Simulation summary

r²SCAN+rVV10 gives a free-standing (011) film of 8 cation layers cut from monoclinic (P21/c) HfO2 (with 2 H2O taken up on each face per 37 Å² cell) (remark: this method missed its lab check) a surface energy γ (mean of both faces, relative to the crystal and free H2O at 0 K) of 0.28 J/m2 and a binding energy per adsorbed H2O relative to the pristine film (negative for favorable binding) of -1.983 eV.
r²SCAN+rVV10 predicts that a Pbcn ZrO2 (111) slab in vacuum (5 cation layers) (indices based on a 5.0 × 5.6 × 5.2 Å unit cell, bare surfaces) (remark: not checked against measurements; the Pbcn crystal isn't quite a minimum; it may have no barrier to the lower form; only metastable) has a surface energy γ (mean of both faces) of 1.53 J/m2, an energy difference E − Em (m: bulk monoclinic P21/c phase) of 604.1 meV per cation, an E − E_min (E_min: lowest energy found for this film) of 87 meV per cation and a magnitude of the vacuum potential step across the slab of 0.01 eV.